Simulation summary

Q: What does r2SCAN+rVV10 shifted to the HSE06 gap give for rhombohedral Mg3SnCl8 [#166]?
A: The n(E ⊥ c) at 589 nm is 1.91 and the index of refraction for c-polarized light (589 nm) is 1.84.

Q: What does DFT (r2SCAN) give for triclinic Ti(IO3)4 [#2]?
A: The energy separation ΔE to the next valence band is 0.09 eV.

Task: estimate the DFT (r2SCAN) result for monoclinic MnNi6Zn3 [#11].
Answer: atomic volume 11.5 Å^3/atom

Q: What does DFT (r2SCAN) give for trigonal RbGaSiO4 [#159]?
A: The ΔE_hull is 6 meV atom⁻¹, the cohesive energy per atom is 5.35 eV per atom and the volumetric mass density is 3.79 g cm⁻³.

Task: estimate the DFT (r2SCAN) result for Sc4Bi2N [I4/mmm].
Answer: ρλ product along the least favorable axis 34.5 ×10⁻¹⁶ Ω m² and spin polarization of the current 7 %

Task: estimate the DFT (r2SCAN) result for orthorhombic Sc2NiIrAl4 [#38].
Answer: Sc-3d N(E_F) per eV per Sc atom 0.87, Ni-3d N(E_F) per eV per Ni atom 0.35, Ir-5d N(E_F) per eV per Ir atom 0.33 and Al-3p N(E_F) per eV per Al atom 0.36

Task: estimate the DFT (r2SCAN) result for tetragonal Ti2TaGe [#123].
Answer: L* 77, CIELAB a* (+ red, − green) 1, yellowness (b*) 1 and chroma C* 1

Task: estimate the DFT (r2SCAN) result for VMnRuIr [F-43m].
Answer: shortest Mn–Ir bond length 2.61 Å, shortest Mn–Ru bond length 2.61 Å and shortest V–Ru bond length 2.61 Å

Task: estimate the r2SCAN+rVV10 result for monoclinic C14H12CdN4OS2 [#15].
Answer: hole mass m_h at 29 degrees from [101] 1.0 m_0, m_h* along b 4.3 m_0 and hole mass m_h at 10 degrees from [10−1] 10 m_0

Task: estimate the r2SCAN+rVV10 result for CuAuIn2Se4 [I-42m].
Answer: enthalpy of formation -0.44 eV per atom

Q: What does DFT (r2SCAN) give for tetragonal La2Fe2O3S2 [#139]?
A: The V_zz at the La nucleus is 7.18 ×10²¹ V/m², the EFG asymmetry parameter η at the La site is 0.00, the La quadrupolar coupling constant C_Q (absolute value) is 35.7 MHz, the highest La NQR frequency is 7.66 MHz, the V_zz at the Fe nucleus is 8.59 ×10²¹ V/m² and the EFG asymmetry parameter η at the Fe site is 0.10.

Task: estimate the DFT (r2SCAN) result for hexagonal Hf3Zr3RhSb2 [#189].
Answer: shortest Hf–Rh bond length 2.65 Å and shortest Zr–Sb bond length 2.99 Å

Task: estimate the DFT (r2SCAN) result for tetragonal Ca2IrBiN [#123].
Answer: electron occupation of the 2p subshell per nitrogen atom 4.2 and normalized first moment of the occupied N 2p projected density of states about E_F -5.10 eV

Q: What does DFT (r2SCAN) give for tetragonal Rh2TiIn [#123]?
A: The ⟨q_Bader⟩(Rh) is -1.03 e, the ⟨q_Bader⟩(Ti) is 1.54 e and the ⟨q_Bader⟩(In) is 0.53 e.

Q: What does r2SCAN+rVV10 give for cubic BaNiSb [#198]?
A: The electron occupation of the 5p subshell per barium atom is 6.0, the normalized first moment of the occupied Ba 5p projected density of states about E_F is -13.99 eV, the electron occupation of the 3d subshell per nickel atom is 9.1, the normalized first moment of the occupied Ni 3d projected density of states about E_F is -1.67 eV, the electron occupation of the 5s subshell per antimony atom is 1.7 and the normalized first moment of the occupied Sb 5s projected density of states about E_F is -9.64 eV.

Task: estimate the DFT (r2SCAN) result for Mn2RhPt [I4/mmm].
Answer: V_zz at the Mn nucleus -1.45 ×10²¹ V/m², EFG asymmetry parameter η at the Mn site 0.00, Mn quadrupolar coupling constant C_Q (absolute value) 11.6 MHz, highest Mn NQR frequency 3.47 MHz, V_zz at the Rh nucleus 2.43 ×10²¹ V/m² and EFG asymmetry parameter η at the Rh site 0.00